{"compound": "glassy InGaZnO4", "system": "reaction Ga-O + HCl → Ga-Cl + H-O of one molecule with one Ga-O bond, at one 1.87 Å bond picked as typical, with the attacked Ga bonded to 5 O, and the leaving O to 1 Ga, 2 Zn and 1 In at angles of 103°, 106° and 131° to the bond, in the product", "method": "r2SCAN+rVV10", "remark": "a learned potential made the glass; other bonds change too; the molecule falls apart with no barrier; the attacked bond doesn't fully break", "Bader charge on the attacked Ga atom [e]": 1.88, "q_Bader(leaving O) [e]": -1.31, "Bader charge on the Cl atom of the molecule [e]": -0.67, "Bader charge q(H) of the transferred atom [e]": 0.63}
{"compound": "P occupying a lattice site of Si with additional H near the interface between a film of SiO2 and its Si(001) substrate", "system": "7.8 Å from interface 1 on the Si side", "method": "HSE", "remark": "one site in one model; not checked against measurements", "binding energy of H relative to a free H atom (positive if bound), charge state +1 before and after binding [eV]": 0.68}
{"compound": "SiHMe3 adsorbed on Si(111), with one Cl on each top Si atom", "system": "non-dissociative adsorption, θ = 0.87 nm⁻²", "method": "rev-vdW-DF2//r2SCAN+rVV10", "remark": "not checked against measurements", "adsorption energy (negative if bound) [eV]": -0.28}
{"compound": "reaction Al(CH3CH(CH2)CH3)(EtCp)* → Al(CH3CH(CH2)CH3)* + (EtCp)* on Al-terminated Ni2Al3(10-11)", "method": "optB88-vdW//rev-vdW-DF2", "remark": "this method puts whole depositions too far uphill; an adsorbate's ring lies on the surface, and has nearly left its metal", "ΔE_rxn (species adsorbed separately) [eV]": -0.90}
{"compound": "pristine Ru(0001)", "system": "band of the antisymmetric deformation of CH3 bonded to N (the lower in wavenumber of 2 such; 2 modes per cell) at the reacting site before the step NMe2* → MeN=CH2* + H* (earlier: NMe2 is adsorbed alone), cell covering 1.0 square nanometres", "method": "rev-vdW-DF2", "remark": "not checked against measurements", "out-of-plane IR intensity per cell [km/mol]": 0.0}
{"compound": "wurtzite AlN", "space_group": "P63mc", "system": "Be on Al's site next to a vacancy of N, net spin 0 μB at charge +2 and 1 μB at charge +1", "method": "HISS", "configuration-coordinate difference ΔQ between the q = +2 and q = +1 equilibrium geometries [amu^½ Å]": 2.93, "maximum atomic displacement between charge states +2 and +1 [Å]": 0.37}
{"compound": "gaseous AlMe3(SMe2)", "system": "name: (dimethyl sulfide)trimethylaluminium", "method": "binary-encounter-Bethe (BEB) theory on G0W0 levels//ωB97X-D3(BJ)", "remark": "this method missed its lab check", "peak electron-impact total ionization cross section (TICS) [Å²]": 23.8}
{"compound": "amorphous In-Ga-O with In:Ga = 2:1", "system": "Ga atom (neighbours O at 1.83, 1.91 and 1.92 Å; H at 1.53 Å; nearest metal Ga at 3.16 Å; 1.53 Å from the defect) at an O vacancy with one H 4.1 Å away (charge -1; as H on metal; the missing O was bonded to 1 In and 2 Ga; the metals nearest to the vacant site are In at 1.6 Å, In at 1.6 Å, In at 2.9 Å, In at 3.2 Å and Ga at 3.5 Å)", "method": "r²SCAN", "remark": "not checked against measurements; a learned potential made the glass; metals trap two of the electrons, and in HSE06 such forms are almost never as stable as charge +1; without the cell's charged background, about 0.2 eV higher per unit of positive charge; with the core hole its sign may differ", "initial-state Ga 1s core-level binding energy shift relative to the Ga average in the defect-free film [eV]": -0.18, "initial-state Ga 1s core-level binding energy shift relative to the same atom in the defect-free structure [eV]": -0.36}
{"compound": "Co(iPr-amd)2 adsorbed on Si-terminated CoSi2(111) precovered with 4.0 I per nm²", "system": "1.49 nm² cell, iPr-amd: N,N'-diisopropylacetamidinate", "method": "rev-vdW-DF2", "adsorbate net charge from Bader charge analysis [e]": 0.19, "Δφ on adsorption [eV]": -0.70, "highest unscaled harmonic adsorbate frequency ω_max [cm-1]": 3080}
{"compound": "fluorinated monoclinic HfO2(001), with 7.6 bridging F per nm²", "system": "N atom (bonded to 3 H, and to Hf of the surface; donating an H bond to O) of intact adsorbed NH3, coverage 0.95 per nm²", "method": "r2SCAN ΔSCF on r2SCAN+rVV10 geometries", "remark": "not checked against measurements; one of several forms of this termination; the surface is metastable, as it has a lower form", "N 1s core-level shift with respect to N bound to 3 H atoms in gaseous NH3 [eV]": 0.75, "initial-state term of ΔEB(N 1s) relative to N attached to 3 H in NH3 gas [eV]": 2.53, "final-state term of ΔBE(N 1s) vs. gas-phase NH3 (reference N bonded to 3 H) [eV]": -1.78}
{"compound": "protonolysis reaction SnCl4 + CH3CH(CH3)OH → Sn(CH3CH(CH3)O)Cl3 + HCl in the gas phase", "method": "CCSD(T)//ωB97X-D3(BJ)", "ΔrH(298 K) [kJ mol⁻¹]": 37.6}
{"compound": "4-atom In cluster on the bare InP(110) surface", "system": "most stable configuration found, no reaction with the surface", "method": "HSE06+D3(BJ)//r2SCAN+rVV10", "remark": "the same calculation in r2SCAN+rVV10 missed its lab check; the flat form isn't level", "energy per atom to break the cluster up completely into isolated adatoms on the surface [eV]": 0.32, "mean adsorption energy per atom relative to free atoms (positive = exothermic) [eV]": 2.44, "ΔE of fission into supported clusters of size 2 and 2 [eV]": 0.78}